Relaxed structures from a DFT study of Ga at the coincidence interface of Ru(0001) with O-terminated α-quartz SiO2(0001)

They can include metastable forms and reference structures, such as a clean host or a free molecule. Learned potentials proposed many of the starting structures, and made any amorphous part.

A periodic cell (GaO48Ru91Si20), relaxed in r2SCAN with the first 25 atoms held:
160
Lattice="9.4652 2.342 0 -6.7608 7.0261 0 0.3336 -0.0335 25.4261" pbc="T T T"
Si 2.09 1.326 21.896
Si 6.592 3.058 21.914
Si 3.557 6.033 21.892
Si -1.089 5.077 21.99
O 6.552 4.449 22.728
O 3.452 4.636 22.679
O 1.813 2.608 22.83
O -4.709 7.048 22.891
O 6.249 1.89 23.028
O -1.665 6.231 23.013
O 3.222 7.204 22.991
O -0.812 3.856 23.058
Ru -3.401 7.061 24.588
Ru -0.599 7.055 24.646
Ru 7.449 2.318 24.739
Ru -0.624 2.4 24.715
Ru 2.076 2.408 24.726
Ru 4.856 2.367 24.683
Ru -1.95 4.682 24.677
Ru 0.694 4.678 24.705
Ru 3.458 4.68 24.659
Ru 6.185 4.686 24.655
Ru 2.101 7.044 24.679
Ru -5.979 7.071 24.673
Ru 4.692 7.06 24.674
Ru 1.77 0.828 1.284
Ru -2.312 3.173 1.298
Ru 0.407 3.169 1.32
Ru 3.121 3.174 1.299
Ru 5.814 3.196 1.314
Ru 8.527 3.17 1.291
Ru -3.656 5.532 1.256
Ru -0.955 5.534 1.281
Ru 1.758 5.513 1.274
Ru 4.467 5.519 1.276
Ru -2.294 7.851 1.274
Ru 0.405 7.856 1.322
Ru 3.093 7.864 1.306
Ru -0.94 2.389 3.442
Ru 1.776 2.388 3.424
Ru 4.468 2.387 3.422
Ru 7.182 2.398 3.438
Ru -2.299 4.737 3.414
Ru 0.42 4.738 3.419
Ru 3.122 4.733 3.428
Ru 5.813 4.742 3.424
Ru -6.344 7.082 3.426
Ru -3.636 7.074 3.418
Ru -0.939 7.075 3.424
Ru 1.766 7.065 3.424
Ru 4.475 7.073 3.418
Ru 1.785 0.817 5.561
Ru -2.28 3.165 5.563
Ru 0.427 3.165 5.565
Ru 3.135 3.164 5.558
Ru 5.832 3.161 5.569
Ru 8.541 3.158 5.558
Ru -3.633 5.508 5.554
Ru -0.927 5.504 5.56
Ru 1.778 5.502 5.564
Ru 4.482 5.507 5.562
Ru -2.277 7.844 5.561
Ru 0.424 7.842 5.557
Ru 3.13 7.843 5.569
Ru -0.916 2.376 7.69
Ru 1.785 2.368 7.681
Ru 4.502 2.359 7.699
Ru 7.191 2.368 7.69
Ru -2.26 4.719 7.696
Ru 0.43 4.717 7.691
Ru 3.147 4.72 7.695
Ru 5.846 4.712 7.682
Ru -6.31 7.06 7.679
Ru -3.61 7.061 7.692
Ru -0.922 7.055 7.7
Ru 1.783 7.055 7.695
Ru 4.499 7.052 7.695
Ru 1.833 0.803 9.832
Ru -2.257 3.14 9.818
Ru 0.445 3.137 9.817
Ru 8.565 3.139 9.782
Ru 3.155 3.155 9.802
Ru -3.615 5.506 9.82
Ru 1.818 5.486 9.817
Ru 4.501 5.484 9.834
Ru 0.43 7.812 9.832
Ru 3.15 7.813 9.801
Ru 5.855 3.136 9.853
Ru -0.908 5.509 9.878
Ru -2.252 7.806 9.878
Ru -0.902 2.31 11.838
Ru 1.805 2.371 11.826
Ru 7.28 2.374 11.842
Ru 0.525 4.68 11.849
Ru 5.88 4.706 11.842
Ru -6.348 7.023 11.788
Ru 1.775 7.032 11.848
Ru 4.508 7.1 11.839
Ru 4.477 2.42 11.874
Ru -2.301 4.635 11.874
Ru 3.173 4.658 11.865
Ru -3.657 6.974 11.981
Ru -0.815 7.054 12.001
O -2.211 7.975 13.467
O 2.303 9.057 13.62
O 3.738 3.348 13.679
O -4.537 5.839 13.664
O 0.531 7.038 13.71
Ga -0.877 3.957 13.939
O -0.918 2.148 14.036
O -2.765 3.977 13.956
O 1.001 4.442 13.989
Si 4.441 2.193 14.579
Si -0.268 0.832 14.724
Si -3.92 4.817 14.736
Si 0.782 5.868 14.77
O 5.909 2.669 15.087
O 1.223 1.22 15.197
O 4.429 6.123 15.285
O -0.68 5.371 15.46
O 3.646 1.716 15.902
O 1.856 6.211 15.887
O 8.378 2.75 16.049
O -3.193 5.497 16.03
Si 6.824 2.545 16.417
Si 2.142 1.54 16.477
Si 3.358 6.128 16.489
Si -1.762 5.125 16.682
O -1.651 3.555 17.047
O -0.142 8.099 17.04
O 1.681 2.898 17.227
O 3.467 4.778 17.348
O 3.617 7.387 17.427
O 6.463 3.672 17.518
O -4.701 7.404 17.568
O -1.43 6.025 17.944
Si -2.255 2.58 18.218
Si 2.394 3.945 18.232
Si -5.413 6.235 18.408
Si -0.79 7.45 18.366
O 1.227 4.886 18.835
O 4.785 1.346 18.892
O 6.097 5.764 19.009
O 2.669 9.066 19.08
O -1.073 2.105 19.205
O 3.178 3.288 19.464
O -4.32 5.785 19.506
O 0.335 7.227 19.497
Si -0.414 0.906 20.082
Si 4.258 2.279 20.093
Si 1.137 5.941 20.065
Si -3.559 4.527 20.172
O 2.628 6.26 20.57
O 0.974 1.378 20.729
O 5.506 3.073 20.715
O -2.102 4.897 20.757
O 3.55 1.359 21.201
O 8.033 2.764 21.23
O 0.348 5.392 21.349
O 5.055 6.292 21.38

A periodic cell (GaO48Ru90Si20), relaxed in r2SCAN with the first 25 atoms held:
159
Lattice="9.4652 2.342 0 -6.7608 7.0261 0 0.3336 -0.0335 25.4261" pbc="T T T"
Si 2.09 1.326 21.896
Si 6.592 3.058 21.914
Si 3.557 6.033 21.892
Si -1.089 5.077 21.99
O 6.552 4.449 22.728
O 3.452 4.636 22.679
O 1.813 2.608 22.83
O -4.709 7.048 22.891
O 6.249 1.89 23.028
O -1.665 6.231 23.013
O 3.222 7.204 22.991
O -0.812 3.856 23.058
Ru -3.401 7.061 24.588
Ru -0.599 7.055 24.646
Ru 7.449 2.318 24.739
Ru -0.624 2.4 24.715
Ru 2.076 2.408 24.726
Ru 4.856 2.367 24.683
Ru -1.95 4.682 24.677
Ru 0.694 4.678 24.705
Ru 3.458 4.68 24.659
Ru 6.185 4.686 24.655
Ru 2.101 7.044 24.679
Ru -5.979 7.071 24.673
Ru 4.692 7.06 24.674
Ru 1.763 0.837 1.285
Ru -2.319 3.182 1.302
Ru 0.401 3.181 1.324
Ru 3.115 3.183 1.306
Ru 5.806 3.206 1.318
Ru 8.522 3.18 1.297
Ru -3.662 5.544 1.262
Ru -0.962 5.545 1.287
Ru 1.752 5.523 1.279
Ru 4.461 5.529 1.28
Ru -2.303 7.861 1.275
Ru 0.4 7.867 1.327
Ru 3.087 7.876 1.31
Ru -0.956 2.414 3.444
Ru 1.763 2.412 3.429
Ru 4.451 2.412 3.429
Ru 7.166 2.421 3.443
Ru -2.317 4.761 3.414
Ru 0.405 4.763 3.428
Ru 3.105 4.756 3.438
Ru 5.796 4.766 3.432
Ru -6.358 7.104 3.433
Ru -3.651 7.1 3.443
Ru -0.956 7.1 3.429
Ru 1.75 7.091 3.434
Ru 4.459 7.097 3.421
Ru 1.757 0.858 5.575
Ru -2.306 3.202 5.563
Ru 0.4 3.205 5.568
Ru 3.109 3.204 5.583
Ru 5.807 3.206 5.581
Ru 8.513 3.199 5.564
Ru -3.657 5.544 5.568
Ru -0.955 5.547 5.58
Ru 1.754 5.542 5.576
Ru 4.455 5.545 5.569
Ru -2.303 7.886 5.573
Ru 0.4 7.883 5.568
Ru 3.108 7.884 5.588
Ru 0.402 0.084 7.697
Ru -0.954 2.43 7.705
Ru 1.757 2.433 7.687
Ru 4.465 2.43 7.715
Ru 7.157 2.429 7.709
Ru -2.291 4.768 7.699
Ru 0.39 4.777 7.711
Ru 3.118 4.767 7.727
Ru 5.805 4.763 7.725
Ru -3.646 7.111 7.722
Ru -0.955 7.115 7.711
Ru 1.754 7.122 7.719
Ru 4.456 7.102 7.7
Ru 1.783 0.874 9.79
Ru -2.306 3.205 9.834
Ru 0.392 3.203 9.811
Ru 8.512 3.227 9.812
Ru -3.651 5.554 9.809
Ru 1.775 5.554 9.828
Ru 3.132 7.89 9.826
Ru 3.127 3.213 9.859
Ru 5.808 3.195 9.889
Ru 4.456 5.55 9.869
Ru -0.97 5.587 9.868
Ru -2.301 7.884 9.861
Ru 0.382 7.889 9.856
Ru 0.366 0.082 11.816
Ru 0.439 4.737 11.805
Ru 1.718 7.134 11.846
Ru 1.741 2.446 11.855
Ru -0.916 2.452 11.874
Ru 7.29 2.452 11.896
Ru -2.314 4.703 11.897
Ru 3.049 4.759 11.93
Ru 5.827 4.841 11.914
Ru 4.458 7.193 11.912
Ru 4.454 2.55 11.958
Ga -3.681 7.128 12.023
Ru -0.827 7.069 12.032
O -2.218 7.964 13.433
O 8.811 2.214 13.563
O -3.029 3.558 13.587
O 1.521 4.53 13.566
O 0.525 6.939 13.652
O -0.72 2.441 13.836
O 3.905 3.319 13.788
O -4.938 5.306 13.888
Si -0.323 1.085 14.612
Si 1.049 5.712 14.603
Si 4.482 2.092 14.665
Si -3.841 4.449 14.693
O 1.234 1.229 15.05
O 5.947 2.514 15.167
O -2.713 5.323 15.478
O 2.283 6.263 15.471
O -0.087 5.127 15.575
O 4.893 5.85 15.789
O 3.627 1.55 15.916
O 8.371 3.033 15.979
Si 2.1 1.279 16.411
Si -1.442 4.998 16.432
Si 6.904 2.586 16.464
Si 3.458 5.918 16.52
O -1.557 3.512 17.053
O 3.193 4.466 17.147
O 0.103 8.151 17.132
O -4.79 6.917 17.204
O 1.626 2.446 17.434
O 6.455 3.686 17.558
O -1.401 6.051 17.654
O 3.455 7.009 17.704
Si -2.231 2.606 18.212
Si 2.305 3.679 18.231
Si -0.718 7.367 18.279
Si -5.489 6.038 18.365
O 4.857 1.225 18.904
O 1.185 4.634 18.907
O 6.115 5.79 19.003
O 2.677 9.089 19.019
O -1.091 2.11 19.248
O 3.254 3.207 19.431
O 0.348 7.033 19.44
O -4.354 5.791 19.499
Si -0.413 0.892 20.066
Si 4.308 2.187 20.071
Si 1.15 5.785 20.052
Si -3.562 4.547 20.16
O 2.627 6.173 20.564
O 0.969 1.358 20.739
O 5.514 3.029 20.719
O -2.109 4.933 20.759
O 3.556 1.326 21.208
O 8.04 2.747 21.235
O 0.369 5.343 21.389
O 5.056 6.314 21.385

A periodic cell (GaO48Ru90Si20), relaxed in r2SCAN with the first 25 atoms held:
159
Lattice="9.4652 2.342 0 -6.7608 7.0261 0 0.3336 -0.0335 25.4261" pbc="T T T"
Si 2.09 1.326 21.896
Si 6.592 3.058 21.914
Si 3.557 6.033 21.892
Si -1.089 5.077 21.99
O 6.552 4.449 22.728
O 3.452 4.636 22.679
O 1.813 2.608 22.83
O -4.709 7.048 22.891
O 6.249 1.89 23.028
O -1.665 6.231 23.013
O 3.222 7.204 22.991
O -0.812 3.856 23.058
Ru -3.401 7.061 24.588
Ru -0.599 7.055 24.646
Ru 7.449 2.318 24.739
Ru -0.624 2.4 24.715
Ru 2.076 2.408 24.726
Ru 4.856 2.367 24.683
Ru -1.95 4.682 24.677
Ru 0.694 4.678 24.705
Ru 3.458 4.68 24.659
Ru 6.185 4.686 24.655
Ru 2.101 7.044 24.679
Ru -5.979 7.071 24.673
Ru 4.692 7.06 24.674
Ru 1.76 0.837 1.29
Ru -2.32 3.182 1.298
Ru 0.399 3.178 1.321
Ru 3.114 3.183 1.305
Ru 5.805 3.205 1.318
Ru 8.52 3.181 1.294
Ru -3.664 5.543 1.264
Ru -0.963 5.543 1.287
Ru 1.751 5.523 1.28
Ru 4.459 5.528 1.281
Ru -2.303 7.861 1.278
Ru 0.397 7.866 1.328
Ru 3.085 7.874 1.311
Ru 1.756 2.408 3.428
Ru 4.449 2.411 3.433
Ru 7.162 2.422 3.441
Ru -2.318 4.758 3.416
Ru 0.4 4.76 3.421
Ru 3.102 4.754 3.437
Ru 5.795 4.761 3.428
Ru -6.362 7.105 3.431
Ru -3.656 7.098 3.431
Ru -0.96 7.097 3.434
Ru 1.746 7.089 3.433
Ru 4.457 7.095 3.425
Ru -0.96 2.411 3.462
Ru 1.752 0.855 5.591
Ru -2.315 3.201 5.567
Ru 0.397 3.202 5.572
Ru 3.105 3.2 5.571
Ru 5.799 3.199 5.596
Ru 8.51 3.194 5.569
Ru -3.667 5.546 5.567
Ru -0.958 5.541 5.584
Ru 1.748 5.54 5.571
Ru 4.449 5.544 5.569
Ru -2.31 7.883 5.571
Ru 0.39 7.878 5.567
Ru 3.101 7.88 5.579
Ru 0.406 0.087 7.696
Ru -0.96 2.423 7.701
Ru 1.748 2.417 7.702
Ru 4.455 2.414 7.736
Ru 7.151 2.422 7.702
Ru -2.308 4.767 7.696
Ru 0.385 4.768 7.698
Ru 3.109 4.764 7.723
Ru 5.794 4.754 7.7
Ru -3.654 7.113 7.728
Ru -0.971 7.114 7.723
Ru 1.739 7.112 7.712
Ru 4.452 7.1 7.718
Ru -2.299 3.18 9.792
Ru 0.362 3.17 9.797
Ru 8.502 3.237 9.793
Ru 1.769 5.541 9.815
Ru -3.667 5.57 9.845
Ru 0.368 7.881 9.845
Ru 3.088 7.878 9.805
Ru 1.783 0.858 9.868
Ru 3.119 3.219 9.851
Ru 5.8 3.188 9.884
Ru 4.441 5.542 9.854
Ru -0.969 5.573 9.855
Ru -2.319 7.879 9.904
Ru 0.354 0.064 11.813
Ru -2.316 4.679 11.847
Ru 0.422 4.735 11.802
Ru 1.685 7.099 11.841
Ru 1.726 2.434 11.86
Ru 7.259 2.469 11.894
Ru 4.428 2.551 11.95
Ru 3.035 4.745 11.939
Ru 5.801 4.82 11.895
Ru 4.427 7.178 11.85
Ru -3.733 6.995 12.046
Ru -0.849 7.076 12.003
Ga -0.931 2.488 12.254
O -2.228 7.987 13.378
O -3.038 3.643 13.549
O 8.882 2.212 13.594
O 1.547 4.532 13.567
O 0.485 6.916 13.645
O -4.545 5.75 13.703
O 3.946 3.339 13.801
O -0.78 2.426 14.099
Si 4.53 2.098 14.646
Si -3.709 4.675 14.614
Si 1.071 5.721 14.596
Si -0.29 1.035 14.709
O 1.281 1.19 15.093
O 6.015 2.479 15.134
O 2.302 6.363 15.405
O -2.543 5.412 15.453
O 4.87 6.157 15.646
O 0.036 5.113 15.664
O 3.694 1.556 15.908
O 8.444 2.877 16.066
Si 2.167 1.331 16.426
Si 6.928 2.534 16.472
Si -1.351 4.986 16.466
Si 3.483 6.061 16.455
O -1.551 3.491 17.033
O 3.299 4.593 17.09
O 0.058 8.108 17.143
O -4.709 7.02 17.303
O 1.709 2.57 17.363
O 6.467 3.677 17.523
O -1.369 5.99 17.73
O 3.459 7.115 17.664
Si -2.235 2.599 18.197
Si 2.395 3.793 18.167
Si -0.74 7.35 18.317
Si -5.468 6.101 18.39
O 1.257 4.729 18.842
O 4.821 1.217 18.898
O 6.109 5.799 18.974
O 2.678 9.117 19.032
O -1.108 2.121 19.256
O 3.314 3.281 19.377
O -4.363 5.79 19.534
O 0.325 7.073 19.494
Si 1.155 5.813 20.048
Si -0.418 0.914 20.08
Si 4.306 2.217 20.05
Si -3.564 4.534 20.157
O 2.622 6.204 20.575
O 0.967 1.379 20.742
O 5.534 3.023 20.702
O -2.116 4.921 20.766
O 3.542 1.368 21.187
O 8.048 2.756 21.251
O 0.367 5.302 21.357
O 5.057 6.282 21.375

A periodic cell (GaO48Ru91Si20), relaxed in r2SCAN with the first 25 atoms held:
160
Lattice="9.4652 2.342 0 -6.7608 7.0261 0 0.3336 -0.0335 25.4261" pbc="T T T"
Si 2.09 1.326 21.896
Si 6.592 3.058 21.914
Si 3.557 6.033 21.892
Si -1.089 5.077 21.99
O 6.552 4.449 22.728
O 3.452 4.636 22.679
O 1.813 2.608 22.83
O -4.709 7.048 22.891
O 6.249 1.89 23.028
O -1.665 6.231 23.013
O 3.222 7.204 22.991
O -0.812 3.856 23.058
Ru -3.401 7.061 24.588
Ru -0.599 7.055 24.646
Ru 7.449 2.318 24.739
Ru -0.624 2.4 24.715
Ru 2.076 2.408 24.726
Ru 4.856 2.367 24.683
Ru -1.95 4.682 24.677
Ru 0.694 4.678 24.705
Ru 3.458 4.68 24.659
Ru 6.185 4.686 24.655
Ru 2.101 7.044 24.679
Ru -5.979 7.071 24.673
Ru 4.692 7.06 24.674
Ru 1.755 0.835 1.284
Ru -2.326 3.181 1.297
Ru 0.393 3.178 1.319
Ru 3.108 3.182 1.299
Ru 5.798 3.204 1.311
Ru 8.515 3.178 1.29
Ru -3.669 5.54 1.258
Ru -0.968 5.542 1.281
Ru 1.745 5.522 1.273
Ru 4.454 5.527 1.273
Ru -2.307 7.86 1.272
Ru 0.392 7.866 1.324
Ru 3.078 7.874 1.301
Ru -0.973 2.407 3.434
Ru 1.744 2.407 3.42
Ru 4.436 2.408 3.424
Ru 7.149 2.418 3.432
Ru -2.334 4.754 3.405
Ru 0.391 4.758 3.416
Ru 3.089 4.754 3.424
Ru 5.781 4.762 3.422
Ru -6.376 7.1 3.427
Ru -3.669 7.095 3.413
Ru -0.971 7.095 3.418
Ru 1.737 7.085 3.423
Ru 4.441 7.093 3.421
Ru -0.981 5.535 5.548
Ru -2.33 7.877 5.547
Ru 1.728 0.852 5.568
Ru -2.332 3.196 5.554
Ru 0.374 3.196 5.555
Ru 3.08 3.197 5.553
Ru 5.779 3.195 5.564
Ru 8.489 3.194 5.554
Ru -3.687 5.537 5.551
Ru 1.729 5.535 5.56
Ru 4.429 5.54 5.561
Ru 0.374 7.88 5.555
Ru 3.079 7.877 5.564
Ru 0.371 0.077 7.69
Ru -0.99 2.42 7.687
Ru 1.712 2.417 7.68
Ru 4.423 2.42 7.691
Ru 7.125 2.421 7.688
Ru -2.336 4.761 7.678
Ru 0.357 4.762 7.684
Ru 3.07 4.756 7.693
Ru 5.771 4.753 7.691
Ru -3.699 7.106 7.67
Ru -0.983 7.105 7.67
Ru 1.717 7.103 7.686
Ru 4.416 7.101 7.697
Ru 1.733 0.858 9.834
Ru -2.342 3.2 9.808
Ru 0.335 3.199 9.81
Ru 3.073 3.206 9.823
Ru 8.468 3.218 9.802
Ru 1.72 5.535 9.816
Ru 4.401 5.536 9.828
Ru -3.703 5.568 9.803
Ru -0.992 5.559 9.813
Ru -2.345 7.873 9.794
Ru 0.352 7.886 9.812
Ru 3.063 7.875 9.827
Ru 5.756 3.187 9.856
Ru 0.329 0.114 11.807
Ru 1.675 2.444 11.832
Ru 7.156 2.434 11.838
Ru -2.387 4.75 11.82
Ru 0.37 4.751 11.822
Ru 5.778 4.796 11.84
Ru 1.629 7.068 11.847
Ru -1.013 2.433 11.888
Ru 4.399 2.442 11.93
Ru 2.985 4.743 11.883
Ru -3.677 7.133 11.874
Ru -1.009 7.147 11.853
Ru 4.485 7.072 11.898
O -3.588 4.023 13.448
O -2.153 7.947 13.5
O 1.466 4.391 13.569
O 4.026 3.372 13.743
O 9.16 2.4 13.761
O -1.072 2.503 13.925
Ga 3.125 7.72 13.926
O 1.35 6.991 14.035
Si 4.56 2.14 14.645
Si 1.415 5.506 14.748
Si -0.333 1.355 14.755
Si -3.704 4.631 14.976
O -4.908 5.701 14.987
O 1.184 1.703 15.179
O 6.026 2.548 15.186
O -2.307 5.291 15.412
O 2.83 5.647 15.521
O 0.257 5.204 15.808
O 3.667 1.67 15.903
O 5.349 5.815 16.047
O 8.434 3.061 16.072
Si 2.149 1.555 16.465
Si 6.944 2.633 16.515
Si -1.169 5.015 16.53
Si 3.882 5.835 16.74
O -1.339 3.529 17.133
O 0.111 8.207 17.201
O -4.798 7.246 17.334
O 1.801 2.799 17.428
O 6.524 3.747 17.599
O 3.581 7.188 17.556
O 3.692 4.587 17.712
O -1.336 6.088 17.724
Si -2.152 2.663 18.242
Si -0.752 7.458 18.342
Si 2.449 3.86 18.434
Si -5.455 6.183 18.352
O 4.771 1.32 18.875
O 1.264 4.867 18.875
O 6.174 5.899 18.942
O 2.648 9.097 19.02
O -1.077 2.15 19.333
O -4.341 5.859 19.488
O 0.255 7.172 19.572
O 3.084 3.188 19.736
Si -0.415 0.889 20.093
Si -3.562 4.599 20.142
Si 1.126 5.925 20.096
Si 4.271 2.185 20.15
O 2.606 6.287 20.597
O 0.989 1.327 20.73
O 5.517 3.023 20.717
O -2.117 4.964 20.765
O 3.593 1.254 21.273
O 8.045 2.733 21.255
O 5.041 6.297 21.322
O 0.37 5.338 21.385

A periodic cell (GaO48Ru90Si20), relaxed in r2SCAN with the first 25 atoms held:
159
Lattice="9.4652 2.342 0 -6.7608 7.0261 0 0.3336 -0.0335 25.4261" pbc="T T T"
Si 2.09 1.326 21.896
Si 6.592 3.058 21.914
Si 3.557 6.033 21.892
Si -1.089 5.077 21.99
O 6.552 4.449 22.728
O 3.452 4.636 22.679
O 1.813 2.608 22.83
O -4.709 7.048 22.891
O 6.249 1.89 23.028
O -1.665 6.231 23.013
O 3.222 7.204 22.991
O -0.812 3.856 23.058
Ru -3.401 7.061 24.588
Ru -0.599 7.055 24.646
Ru 7.449 2.318 24.739
Ru -0.624 2.4 24.715
Ru 2.076 2.408 24.726
Ru 4.856 2.367 24.683
Ru -1.95 4.682 24.677
Ru 0.694 4.678 24.705
Ru 3.458 4.68 24.659
Ru 6.185 4.686 24.655
Ru 2.101 7.044 24.679
Ru -5.979 7.071 24.673
Ru 4.692 7.06 24.674
Ru 1.764 0.832 1.288
Ru -2.318 3.177 1.302
Ru 0.403 3.176 1.325
Ru 3.116 3.18 1.303
Ru 5.806 3.201 1.317
Ru 8.523 3.175 1.297
Ru -3.66 5.538 1.265
Ru -0.961 5.539 1.287
Ru 1.753 5.518 1.277
Ru 4.462 5.523 1.277
Ru -2.3 7.858 1.279
Ru 0.399 7.863 1.328
Ru 3.087 7.87 1.31
Ru -0.952 2.402 3.447
Ru 1.763 2.402 3.429
Ru 4.455 2.402 3.428
Ru 7.168 2.412 3.446
Ru -2.315 4.748 3.419
Ru 0.41 4.749 3.423
Ru 5.799 4.752 3.431
Ru -6.356 7.093 3.437
Ru -3.65 7.088 3.431
Ru -0.953 7.09 3.434
Ru 1.755 7.079 3.429
Ru 4.46 7.086 3.422
Ru 3.109 4.746 3.453
Ru 1.763 0.836 5.575
Ru -2.301 3.187 5.564
Ru 0.408 3.187 5.586
Ru 3.113 3.186 5.573
Ru 5.809 3.185 5.596
Ru 8.521 3.181 5.57
Ru -3.653 5.532 5.567
Ru -0.949 5.527 5.566
Ru 1.757 5.524 5.572
Ru 4.461 5.531 5.572
Ru -2.299 7.866 5.566
Ru 0.402 7.867 5.566
Ru 3.11 7.865 5.595
Ru -0.947 2.406 7.704
Ru 1.762 2.397 7.696
Ru 4.468 2.399 7.713
Ru 7.164 2.405 7.709
Ru -2.288 4.746 7.704
Ru 0.403 4.746 7.7
Ru 3.115 4.744 7.723
Ru 5.815 4.736 7.703
Ru -6.34 7.089 7.715
Ru -3.64 7.09 7.726
Ru -0.957 7.093 7.721
Ru 1.754 7.088 7.701
Ru 4.472 7.082 7.713
Ru -2.295 3.173 9.815
Ru 0.402 3.168 9.818
Ru 3.125 3.224 9.841
Ru 8.521 3.188 9.816
Ru 1.787 5.509 9.812
Ru 4.442 5.493 9.823
Ru 3.109 7.842 9.812
Ru 0.381 7.865 9.841
Ru 1.806 0.822 9.86
Ru 5.808 3.164 9.887
Ru -3.629 5.537 9.851
Ru -0.948 5.556 9.858
Ru -2.311 7.859 9.898
Ru 1.729 2.4 11.842
Ru 0.45 4.694 11.81
Ru -6.382 7.054 11.811
Ru 1.713 7.085 11.848
Ru -0.933 2.41 11.871
Ru 7.277 2.408 11.888
Ru 4.441 2.521 11.921
Ru -2.281 4.647 11.861
Ru 5.851 4.781 11.908
Ru 4.436 7.101 11.861
Ru -0.849 7.068 11.99
Ru -3.742 6.945 12.063
Ga 3.159 4.808 12.513
O -2.294 7.988 13.39
O 8.874 2.159 13.58
O -3.002 3.672 13.578
O 1.533 4.584 13.67
O -4.562 5.761 13.701
O 0.434 6.952 13.655
O -0.791 2.391 13.833
O 3.827 3.353 13.814
Si -0.344 1.057 14.614
Si 4.436 2.101 14.638
Si -3.758 4.669 14.617
Si 0.98 5.78 14.645
O 1.198 1.268 15.076
O 5.909 2.519 15.126
O 2.171 6.426 15.514
O -0.096 5.132 15.636
O -2.683 5.415 15.56
O 4.745 6.113 15.551
O 3.61 1.563 15.904
O 8.336 2.996 15.972
Si 2.083 1.342 16.419
Si 6.856 2.578 16.438
Si -1.435 5.006 16.506
Si 3.419 6.053 16.462
O -1.586 3.5 17.057
O 3.236 4.568 17.058
O 0.035 8.142 17.107
O -4.793 7.006 17.253
O 1.65 2.555 17.4
O 6.415 3.69 17.527
O 3.497 7.066 17.7
O -1.384 6.016 17.759
Si -2.263 2.591 18.213
Si 2.36 3.785 18.172
Si -0.733 7.383 18.307
Si -5.473 6.087 18.391
O 1.237 4.735 18.849
O 4.832 1.248 18.895
O 6.092 5.793 18.997
O 2.673 9.093 19.041
O -1.125 2.092 19.247
O 3.306 3.293 19.37
O -4.339 5.812 19.515
O 0.353 7.103 19.465
Si 4.302 2.235 20.05
Si 1.153 5.832 20.044
Si -0.422 0.897 20.081
Si -3.564 4.548 20.162
O 2.625 6.204 20.572
O 0.962 1.372 20.741
O 5.527 3.04 20.706
O -2.111 4.921 20.762
O 3.538 1.375 21.178
O 8.044 2.743 21.252
O 0.359 5.334 21.354
O 5.054 6.309 21.382
